Computed values

## ScTa2Al4 (space group I4/mmm, no. 139)
r2SCAN results
enthalpy of formation: -0.39 eV per atom

## RbUSe2Cl (space group P21/m)
r²SCAN+rVV10 results
enthalpy of formation: -1.78 eV per atom

## CoGa2 (space group P4/mmm, no. 123)
r2SCAN results
enthalpy of formation: -0.20 eV per atom

## KSrNpBr6 (space group P-31c, no. 163)
r²SCAN+U results
enthalpy of formation: -2.11 eV per atom

## K2B2Se7 (space group C2/c, no. 15)
r²SCAN+rVV10 results
enthalpy of formation: -0.61 eV per atom

## Na3Cd3OsO8 (space group R-3m, no. 166)
r2SCAN results
enthalpy of formation: -1.39 eV per atom

## SrCaBiSbO6 (space group P222, no. 16)
r2SCAN results
enthalpy of formation: -2.20 eV per atom

## La2PdPt4Sb3 (space group P-4m2, no. 115)
r2SCAN results
enthalpy of formation: -0.94 eV per atom